Calculated properties

[DFT-r2SCAN] In-Ga-Zn oxide (amorphous, 1:4:1 metal atomic ratio), 12 In atoms, pristine structure from quench run 7 (remark: such values missed their lab check, which had only other elements; a learned potential made the glass): ¹¹⁵In C_Q magnitude averaged over all sites = 182 MHz, mean absolute ¹¹⁵In quadrupolar coupling constant C_Q over the 6 sites coordinated by 5 O atoms = 170 MHz, mean absolute ¹¹⁵In quadrupolar coupling constant C_Q over the 6 sites coordinated by 6 O atoms = 194 MHz
[optB86b-vdW on r²SCAN geometries] ZrC (Fm3̄m, No. 225), niobium diffusing by the vacancy mechanism, Zr-site species + V_Zr pair, chemical-potential range cut off by elemental precipitation or spontaneous vacancies, stability against other compounds not imposed (remark: the same calculation in r2SCAN missed its lab check; a lower path may be missing; may be too low, as another hop didn't converge; diffusion in real samples may be far faster): activation energy of diffusion with equilibrium vacancies, Zr-rich = 12.63 eV, activation energy of diffusion with equilibrium vacancies, C-rich = 11.45 eV
[DD-r²SCAN] Si-I, nearest-neighbor As(Si)–Clᵢ pair, total magnetization (μB): 1 for q = +1, 0 for q = 0, metastable minimum for q = +1 (remark: it has rearranged away from the named sites; one charge is never the lowest (negative U); such values missed their lab check): photoluminescence linewidth at 0 K for recombination of a conduction-band electron with the defect in charge state +1 = 0.15 eV
[HSE06 on r²SCAN+rVV10 geometries] Tm-substituted polar orthorhombic ZrO₂ with Tm on 6.25% of cation sites and 1.56% of the O sites vacant to compensate it, σ = 0, one Zr₃₀Tm₂O₆₃ SQS supercell, coherent polarization reversal with polar/spacer layer exchange (remark: not checked against measurements): polarisation switching barrier = 32.9 meV per formula unit
[r²SCAN+rVV10//rev-vdW-DF2] Ti(CH₃)Cl₃(ads) on C54-TiSi₂(111) (Si-term., 17.6 H/nm² preadsorbed), lateral cell area: 1.36 nm² (remark: the same calculation in rev-vdW-DF2 missed its lab check on clean surfaces; the surface itself rearranges; the layer rearranges into a higher form than its reference, and a lower one may exist; it may split as it lands; the layer has a lower arrangement that the search missed; the search may have missed a lower arrangement of the layer; may include a further rebuilding of the surface): adsorption energy (negative values indicate binding) = -0.81 eV
[HSE06 on r²SCAN geometries] P63mc phase of GaN incorporating 2.7×10²¹ Ca atoms per cm³ in place of 6.25% of its Ga atoms, periodic charge-neutral doping, pristine r2SCAN lattice constants, SOC not included (remark: not checked against measurements): shift of the conduction band minimum on doping, referenced to the host atomic cores = 0.111 eV, conduction-band-edge spectral weight after doping = 94 %, proportion of the CBM wavefunction residing on Ca = 0.4 %, CBM exchange splitting ΔE_ex (minority − majority) = 0.029 eV
[rev-vdW-DF2] unmodified RuO₂ (110) surface, ordered monolayer of the carboxylic acid C13H26O2 (R-COOH → RCOO* + H*, R = dodecyl, H* on a surface anion), areal density 2.55 nm⁻², 1-molecule supercell (remark: this kind of calculation missed its lab check; r2SCAN+rVV10's magnetism here may be an artefact; such changes were mostly too negative; without spin, though the layer may be magnetic): work function shift relative to the uncoated surface = -0.96 eV
[optB88-vdW on rev-vdW-DF2 geometries] clean Ni(111), ordered monolayer of the carboxylic acid C5H10O2 (R-COOH → RCOO* + ½ H2, R = butyl), areal density 4.81 nm⁻², 1-molecule supercell (remark: this kind of calculation missed its lab check; such changes were mostly too negative; noisy by about 0.05 eV): work function shift relative to the uncoated surface = -1.50 eV
[PBEsol on HSE06 geometries] alpha-Al2O3 (R-3c), Ca on Al's site next to F on O's site, charge +1, spin 1/2, about C1 symmetry, nucleus: Al with 6 O at 1.85 to 1.97 Å, 1.87 Å from the atom with the most spin: ²⁷Al quadrupolar coupling constant = 1.44 MHz, Voronoi spin population of the atom = -0.003 electrons
[DFT-r2SCAN] Al3Sc (Pm-3m), L12 structure, in uniaxial strain normal to (110), lateral lattice held (remark: past the first instability in r2SCAN): stiffness of the softest long-wavelength acoustic mode at a tensile strain of 24% = 5.4 GPa, stiffness of the softest long-wavelength acoustic mode at a tensile strain of 27% = 5.0 GPa, stiffness of the softest long-wavelength acoustic mode at a tensile strain of 30% = 3.5 GPa
[r²SCAN-D4//ωB97X-D3(BJ)] gas-phase dissociative electron attachment e⁻ + MnCp(CO)2(PH3) → Mn(CO)2(PH3) + Cp⁻ (remark: not checked against measurements; the double hybrid and the other functionals disagree): reaction threshold energy from thermochemistry at 0 K = 3.01 eV
[DFT-r2SCAN] Mo3Si (Pm-3n), Co on Si's site (remark: not checked against measurements): Co impurity formation energy, referenced to bulk Co and bulk Si = 1.68 eV